First-principles data

At the r2SCAN+D3(BJ)-ATM level, Cs4BiTaCl12 in R-3m (+1% biaxial strain in the (0001) plane, other dimensions held) (remark: doubtful: the result may have an error that comes from the set-up or the analysis) shows a m$_e$* of 4.19 m₀.